Simulation summary

crystal	space group	theory	result
Na5AlO4 (pentasodium aluminate)	Pmmn, no. 59	r2SCAN meta-GGA	energy separation between the two highest valence bands 0.00 eV
MgO6TeV	P-31c, no. 163	r2SCAN meta-GGA	CBM effective mass 3.30 mₑ
Y2PtCu3	Pmm2	r2SCAN meta-GGA	free-carrier plasma energy without interband screening 4.78 eV; minimum unscreened plasma energy over polarizations 3.94 eV; energy of the lowest plasmon mode 12.11 eV; quasi-static Q_LSPR (−ε1/ε2) at 633 nm 0.76; solar absorptance at zero transmittance 35 %; light transmittance τv of a 10 nm layer 38 %
PdS5Ta2	C2/m, no. 12	r2SCAN meta-GGA	shortest Pd–S distance 2.34 Å; shortest Ta–S distance 2.46 Å
NaBeSb	P63/mmc	r2SCAN meta-GGA	CBM effective mass 0.51 mₑ
AsBr6LiNa2	R3, no. 146	r²SCAN+rVV10	m*_DOS (electrons) 11 mₑ; effective density of states for electrons at room temperature 9.2e+20 cm⁻³; energy separation to the next conduction band 0.01 eV; effective mass (holes) 5.6 mₑ; hole DOS effective mass 13 mₑ; effective density of states in the valence band at room temperature 1.2e+21 cm⁻³
AgHgSI	P212121	r²SCAN+rVV10	effective hole mass parallel to b 0.84 mₑ; effective mass of holes in the c direction 3.5 mₑ; a-axis hole effective mass 7.1 mₑ
Ag3F4Na	Pmmn, no. 59	r2SCAN meta-GGA	energy separation between the two highest valence bands 0.00 eV